dissociation of adsorbed HCOOH into CHOH* and O* on Ru(10-15) bearing 2.2 trimethylenemethane per nm², 1.35 nm² cell, tmm: trimethylenemethane by r²SCAN+rVV10//rev-vdW-DF2 (remark: the same calculation in rev-vdW-DF2 missed its lab check on clean surfaces' barriers; the layer rearranges into a lower form than its reference; an adsorbed state may be short-lived; the layer has a lower arrangement that the search missed; counts from the reactant's rearranged layer; the search may have missed a lower arrangement of the layer) => activation barrier from the adsorbed reactant 0.88 eV
vapor-phase conversion of RhCl3 and SiH2Cl2 into RhHCl2 and SiHCl3 by exchange of ligands by transition-state theory with Eckart tunneling on ωB97M-V//ωB97X-D3(BJ) (remark: not checked against measurements; in ωB97M-V at 300 °C it's limited by collisions, so only an upper bound; a ground state's spin is unsure; needs a change of spin, so may be far slower; overstated, as the saddle lies below the reactants; a second search found a slower path, over a saddle) => log10 of the rate constant in cm³ molecule⁻¹ s⁻¹ (100 °C, singlet path, high-pressure limit) -9.6, log10 of the rate constant in cm³ molecule⁻¹ s⁻¹ (200 °C, singlet path, high-pressure limit) -9.5, log10 of the rate constant in cm³ molecule⁻¹ s⁻¹ (300 °C, singlet path, high-pressure limit) -9.7, log10 of the rate constant in cm³ molecule⁻¹ s⁻¹ (400 °C, singlet path, high-pressure limit) -10.1
fluorinated (-111) facet of m-ZrO2 carrying 18.0 F per square nanometre, reaction Zr(CF3COO)3* + F* + CF3COOH(g) → Zr(CF3COO)4* + HF(g) at a top Zr atom (originally bonded to 6 F; already out on the surface, 6.4 Å from its lattice site), rebuilt surface geometry, in-plane cell area 1.33 nm² by rev-vdW-DF2//r²SCAN+rVV10 (remark: not checked against measurements; crowded by its periodic images; includes a rearrangement of the surface; the surface has many rebuilt forms, and lower ones may exist; the surface is metastable, as it has a lower form) => reaction energy of the ligand's uptake -0.29 eV
α-cristobalite SiO2 (101) with silanol number α_OH = 4.9 nm⁻² (single silanols), N atom (in C8H21N2Sn; bonded to 2 C and Sn; accepting an H bond from O; one of 2 alike) of the adsorbed product of the step O-H* + Sn(tBu)(NMe2)3 → O-Sn(tBu)(NMe2)2* + HNMe2, at a coverage of 0.61/nm² by HSE06 ΔSCF on r²SCAN+rVV10 geometries (remark: its lab check passed, but had no case like this; the product may have lower forms) => core-level N 1s binding energy (from the vacuum level of the adsorbate-free surface, calibrated to one measured line) 404.24 eV
fluorinated α-Al2O3 (0001) surface with an F coverage of 15.3 nm⁻², ligand transfer F* + Al(C2H5)3 → C2H5* + AlF(C2H5)2, which hands C2H5 to a top Al atom (originally bonded to 3 O and 3 F), 1.37 nm^2 surface supercell by HSE06-D3(BJ)//r²SCAN+rVV10 (remark: r2SCAN+rVV10 missed its lab check on barriers; a surface atom is also pulled from its site) => activation barrier (from the adsorbed state) 1.60 eV, transition-state energy (relative to the separated reactants) 0.91 eV, reverse barrier (from the adsorbed products) 0.74 eV
hexagonal GeO2, N-Al pair (N_O–Al_Ge), ground-state configuration in each charge state by HSE06 (remark: depends on the cell's size; its two charges lie on unlike sites or axes; not checked against measurements) => pressure coefficient of the transition level's height above the valence band (+1/0) 98 meV/GPa, pressure coefficient of the transition level's depth below the conduction band (+1/0) -42 meV/GPa
SiH2I* on Mo3Si(110) (Si-terminated) with 8.9 Cl per nm² pre-adsorbed, cell cross-section 1.35 nm^2 by RPBE//rev-vdW-DF2 (remark: the same calculation in rev-vdW-DF2 missed its lab check on clean surfaces; the layer rearranges into a higher form than its reference, and a lower one may exist; an adsorbed state may be short-lived) => change in adsorption energy from the clean surface (positive if weaker) 2.27 eV
vertical stack of monolayer SnS2 (top) and polar monolayer CuGaP2Se6 (bottom), cells: √3×√3 on 1×1, rotation: 30°, strained to fit: polar layer, its dipole: toward SnS2, its contact side: with Cu by rev-vdW-DF2 (remark: not checked against measurements) => calculated band gap 0.5 eV
ZrN (Fm-3m), (110)[1-10] shear at a constant hydrostatic pressure of 8 GPa, other stress components relaxed, stress and strain relative to the hydrostatic state by r2SCAN (remark: not checked against measurements; approximate; only a few wavevectors were tested) => true stress at the first instability (by a soft phonon) 26.2 GPa, engineering shear strain at the first instability 12.0 %
the reaction AlH2Cl* → AlHCl* + H* on Al-terminated Ni2Al3(10-11) by rev-vdW-DF2 => Al-H distance in the transition state (breaking bond) 2.91 Å, magnitude of the transition state's imaginary frequency (rigid slab) 381 cm-1, net Bader charge on the adsorbate in the transition state -1.43 e, zero-point correction to the forward barrier -0.04 eV
the reaction CH2CHCH2* → CH2CHCH* + H* on Ni/Si-terminated NiSi(010) (axes b < a < c) by harmonic transition-state theory on rev-vdW-DF2 (remark: this method missed its lab check on barriers) => log10 of the forward rate constant in s⁻¹ (200 °C) 6.5, log10 of the forward rate constant in s⁻¹ (300 °C) 7.6, log10 of the forward rate constant in s⁻¹ (400 °C) 8.4, log10 of the backward rate constant in s⁻¹ (300 °C, per site at unit coverages) 7.8
Re (P63/mmc), V migration by the vacancy mechanism, on Re's site, paired with a vacancy of Re by PBEsol on r²SCAN geometries (remark: not checked against measurements) => migration barrier (in all three dimensions) 1.56 eV, top of the highest hop in which the guest moves (above the lowest guest-vacancy pair) 0.70 eV, solute-vacancy binding energy (positive if they attract) 0.12 eV
V2AlC (P6_3/mmc), vacancy-mediated migration of Hf, Al-site substitutional–vacancy pair, vacancy also on the Al site by r2SCAN (remark: not checked against measurements; activation energies built on it missed their lab check) => migration barrier (within the (001) plane) 1.02 eV, top of the highest hop in which the guest moves (above the lowest guest-vacancy pair) 1.02 eV
Cl transfer to the surface (Ta(CH3)3Cl2* → Ta(CH3)3Cl* + Cl*) on the Si-terminated TaSi2(10-12) slab with a preadsorbed Ta layer of 17.7 atoms nm⁻², cell cross-section 1.53 nm^2 by harmonic transition-state theory on optB88-vdW//rev-vdW-DF2 (remark: the same calculation in rev-vdW-DF2 missed its lab check on clean surfaces' barriers; the surface itself rearranges; it may split as it lands; the layer has a lower arrangement that the search missed; the barrier may be far too high, as the path may not begin at the reactant's lowest pose; may be too fast, as any rise to the separated fragments isn't counted) => log10 of the forward rate constant in s⁻¹ (200 °C) 8.7, log10 of the forward rate constant in s⁻¹ (300 °C) 9.4, log10 of the forward rate constant in s⁻¹ (400 °C) 9.9
ordinary near-interface As–As bond in Al2O3/In0.5Ga0.5As(001) (As-terminated substrate), 1.2 Å into the In0.5Ga0.5As from interface 1, the upper As-terminated (001) face of In0.5Ga0.5As against Al2O3, total charge 0, reaction: among the atoms of As-As + NH3, a step that breaks As-Al, O-Al and N-H and forms As-H by r2SCAN (remark: one path at one site in one model; a more direct path may be much lower; the reactants have a lower arrangement; the products have a lower arrangement; only H's modes are counted; not checked against measurements) => zero-point correction to the forward barrier (with hydrogen) -0.208 eV, zero-point correction to the forward barrier (with deuterium) -0.147 eV, zero-point correction to the reverse barrier (with hydrogen) -0.075 eV, zero-point correction to the reverse barrier (with deuterium) -0.053 eV, zero-point correction to the reaction energy (with hydrogen) -0.133 eV, zero-point correction to the reaction energy (with deuterium) -0.094 eV
isolated Mg adatom at the A step of stepped Ag(111) (square microfacet) by transition-state theory on r²SCAN+rVV10 (remark: this method missed its lab check on barriers; only a scale, as the barrier is under 3 kT) => rate per path of hopping on the terrace (25 °C) 4e+11 s⁻¹, rate per path of hopping on the terrace (100 °C) 5.5e+11 s⁻¹, rate per path of hopping on the terrace (250 °C) 8.1e+11 s⁻¹, rate per path of hopping on the terrace (400 °C) 1e+12 s⁻¹
ordered Mg0.75Cd0.25Te (P-43m), P atom occupying a Cd lattice site (P_Cd), alloy with ordered site occupancies by DD-RSH-CAM (remark: spin-orbit coupling matters here, and is left out) => transition level above valence band (+2/+1) 0.52 eV, transition level below conduction band (+2/+1) 2.83 eV, transition level above valence band (-1/-2) 2.43 eV, transition level below conduction band (-1/-2) 0.93 eV, transition level above valence band (-2/-3) 2.89 eV, transition level below conduction band (-2/-3) 0.47 eV
polar orthorhombic (Pca21) ZrO2 with Sc on 3.12% of the cation sites and V on 3.12% of the cation sites, stress-free, one quasi-random Zr30ScVO64 cell, uniform polarization reversal with oxygen crossing the cation planes, through Pbcm by r²SCAN+rVV10 (remark: this method missed its lab check; real films switch at far lower fields) => intrinsic coercive field from the path's steepest slope (forward) 12.0 MV/cm, intrinsic coercive field from the path's steepest slope (backward) 12.1 MV/cm
NH3* + Br* → NH2* + HBr* over the Mo/Si-terminated (110) face of tetragonal MoSi2 by r²SCAN+rVV10//rev-vdW-DF2 (remark: the same calculation in rev-vdW-DF2 missed its lab check) => activation barrier from the separately adsorbed reactants 1.68 eV
non-crystalline In-Zn oxide of metal composition In:Zn = 5:1, O atom (bonded to 3 In and 1 Zn at 1.90 to 2.22 Å), quenched structure 6, no defects by LAK on r²SCAN geometries (remark: such values missed their lab check; a learned potential made the glass) => quadrupole coupling C_Q of ¹⁷O -2.24 MHz
ZnO, N-Ag pair (N_O–Ag_Zn), charge +3, spin 1/2, about Cs symmetry, nucleus: O with 3 Zn at 1.93 to 2.02 Å and 1 Ag at 2.00 Å, 3.11 Å from the atom with the most spin, mean of 2 alike by r²SCAN on HSE06 geometries => quadrupole coupling eQVzz/h of ¹⁷O -2.57 MHz, net spin on the atom (in its Voronoi cell) -0.022 electrons
Si-O bond breaking by HF(aq) in SiO2 modeled as a SiF3-OSi(OH)3 cluster, microsolvated by 4 extra waters, 1 mol/L etchant, associative route by ωB97M-V/SMD//B3LYP-D4 (remark: this method missed its lab check; the change with temperature is unreliable) => Gibbs energy barrier at 80 °C (largest rise from the reactants or any minimum reached first) 36.7 kJ/mol, log10 of the Eyring rate per bond in s⁻¹ (80 °C, 1 mol/L of etchant) 7.4
pristine (100) facet of TiN, one impact of a neutral 50 eV Ar atom, incident at 30° from the normal, on a line that passes 0.06 Å from N at the top and 1.98 Å from Ti 0.2 Å below the top, slab at 0 K, depths below the host's highest atom, negative above it by r²SCAN molecular dynamics (remark: one trajectory, not a mean) => gain in potential energy (at 262.2 fs) 17.31 eV, gain in potential energy (at 428.2 fs) 12.24 eV
4H-SiC, Pd atom occupying a Si lattice site (Pd_Si), 4H polytype, charge 0, spin 1, on the hexagonal site of Si, about Cs symmetry, nucleus: C with 3 Si at 1.84 to 1.85 Å and 1 Pd at 2.10 Å, 2.1 Å from the atom with the most spin by DD-PBE0 on HSE06 geometries (remark: the ground state is unsure) => isotropic ¹³C hyperfine coupling a 26.5 MHz, axial ¹³C hyperfine coupling b (A∥ = a + 2b) 13.6 MHz, net spin on the atom (in its Voronoi cell) 0.314 electrons
neutral hydrolysis in water of the Sc–O bond in the Sc silicate cluster model Sc(OH)2(H2O)–OSi(OH)3, pure-water hydrolysis, 3 explicit water molecules added by LC-ωPBE-D3(BJ)/SMD//B3LYP-D4 (remark: this method missed its lab check; includes the metal's uptake of water; the metal may hold too few waters; forms with a further bridge, which can be much lower, were left out) => Gibbs energy of the reactant complex relative to the separated reactants (25 °C) -45.7 kJ/mol, Gibbs energy of the transition state relative to the separated reactants (Sc-O breaks, 25 °C) 7.2 kJ/mol, Gibbs energy of the product complex relative to the separated reactants (25 °C) -26.5 kJ/mol
non-crystalline Ga-Zn oxide of metal composition Ga:Zn = 2:1, O atom (bonded to 3 Ga; 3.73 Å from the defect) at an O vacancy holding two H (charge +2; as one H on metal and a hydroxyl; the missing O was bonded to 2 Ga and 1 Zn; nearest metals Zn at 1.7 Å, Ga at 1.8 Å, Ga at 3.1 Å, Ga at 3.3 Å and Ga at 3.3 Å) by r2SCAN (remark: not checked against measurements; a learned potential made the glass; includes a lasting rearrangement of the glass; without the cell's charged background, about 0.2 eV higher per unit of positive charge; with the core hole its sign may differ) => initial-state O 1s binding-energy shift (relative to its element's mean in the defect-free film) -0.03 eV, initial-state O 1s binding-energy shift (relative to the same atom without the defect) -0.09 eV
amorphous mixed oxide of indium, gallium and zinc in the atomic proportions 4:2:3, O atom (bonded to 1 In, 2 Ga and 1 Zn; 2.97 Å from the defect) at an O vacancy with one H 3.4 Å away (charge -1; as H on metal; the missing O was bonded to 1 In, 1 Ga and 2 Zn; the metals nearest to the vacant site are In at 1.4 Å, In at 2.1 Å, In at 2.1 Å, Zn at 3.0 Å and Ga at 3.4 Å) by r2SCAN (remark: such values missed their lab check; a learned potential made the glass; metals trap two of the electrons, and in HSE06 such forms are almost never as stable as charge +1) => quadrupole coupling C_Q of ¹⁷O 2.75 MHz, field-gradient asymmetry η 0.89
Si-terminated HfSi(210) (lattice constants b < c < a) with adsorbed CHCHCHCHC by RPBE//rev-vdW-DF2 (remark: the same calculation in rev-vdW-DF2 missed its lab check) => formation energy (against CH4(g) and H2(g)) 6.82 eV
an isolated pair of neutral Re and Ir atoms, lowest electronic state found by scalar-relativistic r²SCAN => energy of the next electron configuration found above the lowest (1.6 Å apart) 0.05 eV, energy of the next electron configuration found above the lowest (1.8 Å apart) 0.02 eV, energy of the next electron configuration found above the lowest (2 Å apart) 0.43 eV
β-ZrF4(100) with one added ZrF4 unit, reaction Zr(CF3COO)2* + F* + CF3COOH(g) → Zr(CF3COO)3* + HF(g) at the added Zr atom (originally bonded to 6 F), 1.54 nm² cell by ωB97M-V//r²SCAN+rVV10 (remark: not checked against measurements) => reaction energy of the ligand's uptake -0.08 eV
reaction CHCHC* → CHC* + CH* on Ni-terminated δ-Ni2Si(100) (axes b < a < c) precovered with 15.3 Si per nm², cell cross-section 1.05 nm^2 by rev-vdW-DF2 (remark: this method missed its lab check on clean surfaces' barriers; the surface itself rearranges) => activation barrier from the adsorbed reactant 2.02 eV, reverse activation barrier from the separately adsorbed products 2.18 eV, energy of the transition state less that on the clean surface, both relative to the gas -0.01 eV
non-crystalline Ga-Zn oxide of metal composition Ga:Zn = 1:2, Zn atom (bonded to 4 O; 3.94 Å from the defect) at an O vacancy holding one H (charge -1; as H on metal; the missing O was bonded to 4 Zn; nearest metals Zn at 1.8 Å, Zn at 1.8 Å, Zn at 2.0 Å, Zn at 2.2 Å and Ga at 3.1 Å) by HSE06 on r²SCAN geometries (remark: such values missed their lab check; a learned potential made the glass; it may ionize in a larger cell; metals trap two of the electrons, and in HSE06 such forms are almost never as stable as charge +1) => quadrupole coupling C_Q of ⁶⁷Zn -19.0 MHz